compound	space group	functional	result
TlH3F4	#167	r2SCAN meta-GGA	electron mass (in the ab plane) 0.82 m_e; electron mass (along c) 0.61 m_e
AgCO3	C2/c	r2SCAN meta-GGA	electron mass (along b) 4.7 m_e; electron mass (at 8° from the normal to the ab plane) 11 m_e; electron mass (at 8° from a) 19 m_e
Au2Gd4O9	#60	r2SCAN meta-GGA	electron mass (along c) 0.99 m_e; electron mass (along a) 1.6 m_e; electron mass (along b) 3.2 m_e
NiCm6Si2S14	#143	r2SCAN meta-GGA	electron mass (in the ab plane) 20 m_e; electron mass (along c) 9.8 m_e
NpS2O8	#12	r2SCAN meta-GGA	electron mass (along c) 3.5 m_e
PuSr3Ba3O8	#166	r2SCAN meta-GGA	electron mass (in the ab plane) 3.4 m_e; electron mass (along c) 1.9 m_e
Al2Ca4Si2O11	#5	r2SCAN meta-GGA	electron mass (at 2° from a) 0.47 m_e; electron mass (along b) 0.48 m_e; electron mass (at 2° from the normal to the ab plane) 0.68 m_e
URb3Te4	#13	r2SCAN+rVV10	electron mass (along c) 3.5 m_e; electron mass (along b) 33 m_e